{"formula": "W₄Te₃Se₉", "sg": "P1, No. 1", "xc": "PET-OMAD-S (machine-learned potential)", "remark": "doubtful: it includes the strain energy of another functional's geometry", "alloy formation enthalpy from the Cmcm parent compounds WTe₃ and WSe₃ [meV/atom]": -1.249}
{"formula": "W₂Te₃Se₃", "sg": "P-1, No. 2", "xc": "PET-OMAD-S (machine-learned potential)", "remark": "doubtful: it includes the strain energy of another functional's geometry", "alloy formation enthalpy from the Cmcm parent compounds WTe₃ and WSe₃ [meV/atom]": 7.162}